We ran r²SCAN on Cu5Mn3 (space group No. 10) and found that its magnetization M is 0.00 μB per atom.
We ran PBEsol on MoCa2SrN4 (space group No. 31) and found that its average volume per atom is 17.1 Å³/atom.